{"formula": "Ca2AuB", "sg": "R3m", "xc": "LDA", "remark": "doubtful", "out-of-plane (c-axis) ρλ product [10⁻¹⁶ Ω m²]": 35.86}